Simulation summary

Formula  Symmetry  Functional  Result
Rb$_{5}$PaO$_{5}$  C2/c  DFT (r2SCAN)  mean atomic volume 23.1 Å^3/atom
Zr$_{2}$Cr$_{4}$Fe$_{3}$C$_{3}$  C2/c  DFT (r2SCAN)  average atomic basin volume of zirconium from Bader analysis 12.9 Å3; average atomic basin volume of chromium from Bader analysis 10.1 Å3; average atomic basin volume of iron from Bader analysis 15.3 Å3; average atomic basin volume of carbon from Bader analysis 10.3 Å3